Within DFT-r2SCAN, Si4 Ti1 V1 Zr2 (space group Pmm2) (9 GPa) is found to have a longest distance from V to its first shell of neighbours of 2.512 Å and a change in volume of -5.901 %. Within PBE+D3(BJ), S4 Sn1 V1 (space group C2/m) (ε_[001] = +1.6%, uniaxial) is found to have a longest distance from V to its first shell of neighbours of 2.397 Å and a mean transverse strain of -0.601 %. TiVO4 (space group Pc) (+1.5% biaxial strain in the (001) plane) was studied in DFT-PBE, where its longest distance from V to its first shell of neighbours equals 2.073 Å and its strain normal to the (001) plane equals -1.001 %. Li2 Se2 V1 (space group Fmm2) (+1% biaxial strain parallel to (001)) was studied in DFT-PBEsol, where its longest distance from V to its first shell of neighbours equals 2.509 Å and its strain normal to the (001) plane equals -0.835 %.